monoclinic HfO2, In_Hf-V_O, O site type: 3 × Hf at mean 2.08 Å, spin polarization 0 μB at q = +1 and 1 μB at q = 0 by DD-r2SCAN (remark: one charge is never the lowest (negative U); the host also self-traps holes; such values missed their lab check) → vertical emission energy if radiative (hole capture at charge 0) 2.77 eV, vertical photoionization energy (hole release from charge +1) 5.65 eV
beta-Si3N4 in P63/m, Au_Si, overall spin moment 2 μB when the defect charge is +1, 1 μB when it is 0 by r2SCAN (remark: the spin is unsure; such energies were too low in their lab check) → vertical emission energy if radiative (electron capture at charge +1) 4.56 eV, vertical photoionization energy (hole release from charge +1) 0.43 eV
4H-SiC in P63mc, V_C-V_Si, hk configuration, Si(h) and C(k) sites, total magnetic moment 1 μ_B for q = +1 and 2 μ_B for q = 0 by DD-r2SCAN (remark: the spin is unsure; may be a broken-symmetry spin state; such values missed their lab check) → vertical emission energy if radiative (electron capture at charge +1) 1.98 eV, vertical photoionization energy (electron release from charge 0) 2.52 eV, vertical emission energy if radiative (hole capture at charge 0) 0.98 eV, vertical photoionization energy (hole release from charge +1) 1.52 eV
diamond cubic Si in Fd-3m, interstitial Ca, net spin 0 μB at charge +2 and 1 μB at charge +1 by r2SCAN (remark: depends on the cell's size; such energies were too low in their lab check) → vertical emission energy if radiative (electron capture at charge +2) 0.21 eV, vertical photoionization energy (electron release from charge +1) 0.24 eV, vertical emission energy if radiative (hole capture at charge +1) 0.54 eV, vertical photoionization energy (hole release from charge +2) 0.56 eV
α-quartz SiO2, Mg_Si-H_i, overall spin moment 1 μB when the defect charge is 0, 0 μB when it is -1 by HSE06 (remark: such energies were too low in their lab check) → vertical emission energy if radiative (electron capture at charge 0) 4.34 eV, vertical photoionization energy (electron release from charge -1) 6.91 eV, vertical emission energy if radiative (hole capture at charge -1) 0.91 eV, vertical photoionization energy (hole release from charge 0) 3.48 eV